Simulation summary

formula & case & theory & remark & binding energy of occupied level 17 counted down from the HOMO, degenerate levels counted once [eV] & binding energy of occupied level 18 counted down from the HOMO, degenerate levels counted once [eV] & binding energy of occupied level 19 counted down from the HOMO, degenerate levels counted once [eV] & binding energy of occupied level 20 counted down from the HOMO, degenerate levels counted once [eV] & binding energy of occupied level 21 counted down from the HOMO, degenerate levels counted once [eV] & binding energy of occupied level 22 counted down from the HOMO, degenerate levels counted once [eV] \\
\hline
gaseous SiF3(hfac) & name: trifluoro(hexafluoroacetylacetonato)silane & G0W0@ωB97X-D3(BJ)//ωB97X-D3(BJ) & not checked against measurements & 21.1 & 21.3 & 22.3 & 23.1 & 24.6 & 25.5 \\